DFT results

crystal & symmetry & system & functional & remark & result \\
\hline
monoclinic PdNi$_4$ & C2/m & - & BEEF-vdW & - & N(E) within ~0.2 eV of E$_F$ 1.630 states/eV per atom; spin polarisation near the Fermi level -81.39 %; largest local spin magnetic moment μ$_{spin}$ 0.683 μB \\
orthorhombic V$_6$CrRu & Cmmm & at 5 GPa & vdW-DF2 & - & N(E) within ~0.2 eV of E$_F$ 1.010 states/eV per atom \\
Nb2Au & I4/mcm & - & revTPSS & - & N(E) within ~0.2 eV of E$_F$ 0.955 states/eV per atom \\
orthorhombic TiMnFePt & Pmmm & +2.4% uniaxial strain along [001] & GGA-PBEsol & - & N(E) within ~0.2 eV of E$_F$ 0.696 states/eV per atom; ⟨v$_F$⟩ 2.800 10⁵ m/s; spin polarisation near the Fermi level -13.11 %; largest local spin magnetic moment μ$_{spin}$ 3.067 μB; strain energy per atom 2.531 meV/atom; σ$_{uniaxial}$ (tensile > 0) 2.881 GPa \\
rhombohedral DyTlSe$_2$ & R$\bar{3}$m & - & GGA-PBEsol & doubtful & N(E) within ~0.2 eV of E$_F$ 1.608 states/eV per atom \\
TiMo3 & Fm-3m & +3% biaxial strain in the (111) plane & HSE06 & - & N(E) within ~0.2 eV of E$_F$ 0.645 states/eV per atom; ⟨v$_F$⟩ 6.726 10⁵ m/s \\
orthorhombic Mg$_5$Sc$_3$ & Cmmm & - & HSE06 & - & N(E) within ~0.2 eV of E$_F$ 0.574 states/eV per atom; shear modulus (VRH average) 30.74 GPa; E$_{Hill}$ 76.10 GPa; isotropic Poisson ratio (VRH) 0.238; speed of sound (longitudinal, polycrystalline) 6.228 km s⁻¹; polycrystalline transverse sound velocity 3.653 km s⁻¹ \\
rhombohedral Sr$_4$PdAg$_3$ & R$\bar{3}$m & - & GGA-PBEsol & - & N(E) within ~0.2 eV of E$_F$ 0.678 states/eV per atom; shear modulus (VRH average) 17.21 GPa; E$_{Hill}$ 44.66 GPa; c$_{11}$ 59.97 GPa; c$_{12}$ 25.91 GPa; c$_{13}$ 23.97 GPa \\
cubic Ra$_2$LaOsO$_6$ & Fm$\bar{3}$m & +2% biaxial strain in the (001) plane & GGA-PBEsol & - & N(E) within ~0.2 eV of E$_F$ 0.228 states/eV per atom; spin polarisation near the Fermi level 49.28 %; largest local spin magnetic moment μ$_{spin}$ 1.906 μB; strain energy per atom 10.51 meV/atom; mean in-plane stress σ$_∥$ (positive = tensile) 5.353 GPa \\
AcRuCoO6 & P312 & -3% biaxial strain in the (10-10) plane & vdW-DF2 & - & N(E) within ~0.2 eV of E$_F$ 0.438 states/eV per atom; spin polarisation near the Fermi level 75.95 %; largest local spin magnetic moment μ$_{spin}$ 1.332 μB \\
tetragonal HfNbCoSi$_2$ & I$\bar{4}$m2 & - & HSE06 & - & N(E) within ~0.2 eV of E$_F$ 0.844 states/eV per atom \\
tetragonal Sc$_4$ZrCd$_5$ & P4/mmm & - & r2SCAN+D3(BJ) & - & N(E) within ~0.2 eV of E$_F$ 0.880 states/eV per atom \\
orthorhombic Hf$_3$InP & Cmcm & +2.4% uniaxial strain along [010] & v2-sregTM & - & N(E) within ~0.2 eV of E$_F$ 0.702 states/eV per atom \\
tetragonal Si$_5$C$_3$ & P$\bar{4}$m2 & at 6 GPa & N12 & doubtful & N(E) within ~0.2 eV of E$_F$ 0.268 states/eV per atom \\
orthorhombic Au$_6$InSb & Pmm2 & +1.5% uniaxial strain along [100] & HSE06 & doubtful: the k-mesh, or the interpolation on it, may be too coarse & N(E) within ~0.2 eV of E$_F$ 0.255 states/eV per atom \\
Lu3Sc3Al2N & Fmm2 & - & r²SCAN & - & N(E) within ~0.2 eV of E$_F$ 0.856 states/eV per atom \\